According to GLLB-SC, ordered Mg$_{0.25}$Cd$_{0.75}$S$_{0.25}$Te$_{0.75}$ [P3m1, No. 156] has a harmonic mean of the directional hole effective masses of 0.311 m_e.

At the PBEsol+DMFT level, CrPd$_{4}$Au [Pmmm, No. 47] shows a largest lasting magnetic moment of any d shell in the paramagnetic regime of 4.249 Bohr magnetons and a highest instantaneous on-site magnetic moment of the d electrons of 4.350 Bohr magnetons.